First-principles data

We ran DFT-r2SCAN on AlAs in F-43m, #216 (relaxed [100] tensile loading at a fixed hydrostatic pressure of 4 GPa, with the pressurized crystal as the stress and strain reference) and found that its strain enthalpy at 1% tensile strain is 0.6 meV atom⁻¹, its strain enthalpy at 2.5% tensile strain is 3.6 meV atom⁻¹, its strain enthalpy at 5% tensile strain is 14.7 meV atom⁻¹, its strain enthalpy at 7.5% tensile strain is 33.8 meV atom⁻¹, its strain enthalpy at 10% tensile strain is 61.2 meV atom⁻¹ and its strain enthalpy at 12.5% tensile strain is 97.3 meV atom⁻¹.
We ran DFT-r2SCAN on TaAl3 in I4/mmm (D022 structure, under a constant hydrostatic pressure of 8 GPa, in shear on (001) along [010], other stresses relaxed, stress and strain counted from the hydrostatic state) (remark: past the first instability in r2SCAN) and found that its strain enthalpy ΔH at shear strain γ = 24.5% is 306.6 meV atom⁻¹, its strain enthalpy ΔH at shear strain γ = 28% is 376.8 meV atom⁻¹ and its strain enthalpy ΔH at shear strain γ = 31.5% is 444.3 meV atom⁻¹.
We ran DFT-r2SCAN on WC in P-6m2, #187 (WC-type, (0001)[1-100] shear under a constant hydrostatic pressure of 4 GPa, other stress components relaxed, stress and strain relative to the hydrostatic state) and found that its strain enthalpy ΔH at shear strain γ = 15.7% is 228.7 meV atom⁻¹, its strain enthalpy ΔH at shear strain γ = 17.5% is 270.6 meV atom⁻¹ and its strain enthalpy ΔH at shear strain γ = 21% is 346.7 meV atom⁻¹.
When NbN in Fm-3m (under a constant hydrostatic tension of 2 GPa, in shear on (110) along [1-10], other stresses relaxed, stress and strain counted from the hydrostatic state) is calculated with DFT-r2SCAN (remark: in r2SCAN the structure is unstable, or nearly so, even before it's strained), the strain enthalpy ΔH at shear strain γ = 1.4% is 1.8 meV atom⁻¹, the strain enthalpy ΔH at shear strain γ = 3.5% is 10.7 meV atom⁻¹, the strain enthalpy ΔH at shear strain γ = 7% is 40.1 meV atom⁻¹, the strain enthalpy ΔH at shear strain γ = 10.5% is 84.9 meV atom⁻¹, the strain enthalpy ΔH at shear strain γ = 14% is 138.6 meV atom⁻¹ and the strain enthalpy ΔH at shear strain γ = 17.5% is 195.9 meV atom⁻¹.